Calculated properties

Formula  Symmetry  System  Method  Total magnetic moment per atom [μ_B/atom]
Mg<sub>2</sub>VO<sub>3</sub> (magnesium vanadium oxide)  Immm  under uniaxial strain of +2% in the [010] direction  r2SCAN  0.00